[r²SCAN+rVV10] one Mo adatom on the Cu(100) surface biaxially compressed by 3%: closest Cu separation at the diffusion saddle point (lowest-barrier hop) = 2.50 Å, transition-state height above the clean surface's topmost atom, for the lowest-barrier hop = 2.07 Å, atoms-in-molecules (AIM) charge at the saddle point of the minimum-barrier hop = 0.37 e, adatom local spin magnetic moment, magnitude, by Hirshfeld analysis at the saddle of the minimum-barrier hop = 4.35 μB